Calculated properties

PBEsol run on VPtNi in Pmmm, +3% biaxial strain in the (001) plane finished: first-shell Ni bond distance (max.) = 2.736 angstrom, strain perpendicular to the (001) plane = -1.961 %
MACE-MPA-0 (machine-learned potential) run on hexagonal magnesium germanium nitride in P-6m2, No. 187 finished: Hill-averaged shear modulus GH = 65.02 GPa, Young's modulus (Voigt–Reuss–Hill average) = 171.1 GPa, elastic constant C11 = 197.0 GPa, elastic constant C12 = 151.7 GPa, elastic constant C13 = 82.74 GPa, elastic constant C33 = 382.2 GPa